Compound & System & Theory & Remark & Result \\
\hline
free-standing (-111) slab of monoclinic (P21/c) HfO$_{2}$ with 6 cation layers & with 2 H2O taken up on each face, doped with 1 Ti for Hf per 44 Å² cell, dopants in the outermost cation layer & LDA on r2SCAN+rVV10 geometries & not checked against measurements; sensitive to the arrangement of H & change on doping in the vacuum-level step (face near the dopants minus far face) 0.14 eV \\
a free-standing (101) film of 6 cation layers cut from tetragonal (P42/nmc) HfO2 & indexed on a 3.6 × 3.6 × 5.2 Å cell, with 2 H2O taken up on each face, doped with 2 Y for Hf and 1 O vacancy per 45 Å² cell, dopants in the middle layers & r2SCAN+rVV10 & not checked against measurements; the doped film is only metastable; sensitive to the arrangement of H; its sign can depend on which middle layer the dopants took & change on doping in the vacuum-level step (face with the higher vacuum level before doping minus face with the lower vacuum level before doping) 0.89 eV \\
free-standing (111) slab of polar orthorhombic (Pca21) ZrO$_{2}$ with 6 cation layers & polar axis c, with 1 × (OH⁻ added on the positive face and H⁺ added on the negative face), doped with 1 Si for Zr per 46 Å² cell, dopants in the middle layers & LDA on r2SCAN+rVV10 geometries & not checked against measurements; sensitive to the arrangement of H; its sign can depend on which middle layer the dopants took & change on doping in the vacuum-level step (polarization's positive face minus polarization's negative face) 0.31 eV \\